Within r2SCAN-L, Hf2Ti2VN5 (R-3m) is found to have an electronic density of states near the Fermi level (within about 0.4 eV) of 0.512 states/eV per atom.

Within DFT (r2SCAN), a neutral Al vacancy (V_Al) (4-fold site) in Al₃GaLa (I4mm, No. 107) (45 atoms per supercell) is found to have an electronic density of states near the Fermi level (within about 0.4 eV) of 0.444 states/eV per atom.

Within hybrid DFT (HSE06), a neutral Ni vacancy (V_Ni) (site 1 of 3) in Ni₇Sc (P-6m2, No. 187) (24 atoms per supercell) is found to have an electronic density of states near the Fermi level (within about 0.4 eV) of 0.264 states/eV per atom, a spin polarisation near the Fermi level of -25.49 %, a total spin moment per cell of 12.54 μ_B and a maximum local spin moment of 0.903 μ_B.

Sc substituting for Ta (Sc_Ta) in A15 AuTa₃ (Pm-3n, No. 223) (16.7% Sc-doped) was studied in DFT (r2SCAN), where its electronic density of states near the Fermi level (within about 0.4 eV) equals 0.805 states/eV per atom.